Crystal & Space group & Case & Method & Result \\
\hline
vacancy-ordered double perovskite Rb2SnBr6 & Fm-3m & -0.5% biaxial strain in the (110) plane & PET-OMat-S+D3(BJ) (machine-learned potential) & strain energy 0.155 meV per atom; ⟨σ∥⟩ (tension positive) -0.143 GPa \\
CaGa2S4 & Cccm & +0.75% uniaxial strain along [100] & DFT-PBEsol & strain energy 0.425 meV per atom; stress along the uniaxial loading direction (positive for tension) 0.929 GPa \\
InAlO3 & R32 & +2.25% uniaxial strain along [0001] & DFT-PBEsol & strain energy 3.844 meV per atom; stress along the uniaxial loading direction (positive for tension) 5.388 GPa \\
intermetallic SmPd2Ga2 & I4/mmm, no. 139 & -2.4% uniaxial strain along [100], other dimensions held & MACE-MPA-0 (machine-learned potential) & strain energy 3.403 meV per atom; stress along the uniaxial loading direction (positive for tension) -2.391 GPa \\
indium gallium phosphide In2GaP3 & Imm2, no. 44 & +2.25% shear strain between [010] and [100] & DFT-PBEsol & strain energy 0.921 meV per atom; shear stress 0.555 GPa \\
intermetallic Fe2PdNi & P4/mmm, no. 123 & +3% biaxial strain in the (001) plane, other dimensions held & EAM (force field) & strain energy 20.20 meV per atom; ⟨σ∥⟩ (tension positive) 8.118 GPa \\
Y2Sc4InN7 & R3m & +3% biaxial strain in the (11-20) plane, other dimensions held & PET-MAD-S 1.6 (machine-learned potential) & strain energy 28.98 meV per atom; ⟨σ∥⟩ (tension positive) 11.66 GPa \\
indium gallium aluminum nitride In3Ga2AlN6 & P3m1, no. 156 & +0.5% uniaxial strain along [0001] & DFT-PBEsol & strain energy 0.271 meV per atom; stress along the uniaxial loading direction (positive for tension) 1.428 GPa \\